diamond cubic Si (Fd-3m), interstitial Au, charge 0, spin 1/2, about Td symmetry, nucleus: Si with 4 Si at 2.34 to 2.44 Å and 1 Au at 2.49 Å, 2.49 Å from the atom with the most spin, mean of 4 alike
functional: PBEsol on HSE06 geometries
remark: this charge is never the stable one; probably depends on the cell's size; the isotropic part lacks core polarization
²⁹Si a$_{iso}$: -44.3 MHz
axial spin-dipolar term b of the ²⁹Si A-tensor (A∥ = a$_{iso}$ + 2b): 0.25 MHz

4H-SiC, N in an interstitial position complexed with a P atom occupying a Si lattice site, 4H polytype, charge +1, spin 1/2, on the quasi-cubic site of Si, about C1 symmetry, nucleus: Si with 1 N at 1.72 Å and 3 C at 1.84 to 1.91 Å, 2.53 Å from the atom with the most spin, mean of 2 alike
functional: hybrid DFT (HSE06)
remark: the isotropic part lacks core polarization
²⁹Si a$_{iso}$: -71.2 MHz
axial spin-dipolar term b of the ²⁹Si A-tensor (A∥ = a$_{iso}$ + 2b): -5.10 MHz